Simulation summary

Compound; Functional; Remark; Result
ZrSi2 (010) covered by PtSn2 (110); r2SCAN+rVV10; -; "work of separation W_sep 2.23 J m-2; shortest interatomic distance across the interface 2.73 Å; contact potential across the interface 1.15 eV"
monoclinic HfO2 (10-1) covered by hexagonal La (0001); r2SCAN+rVV10; this method failed a lab check: work of separation; work of separation W_sep 1.74 J m-2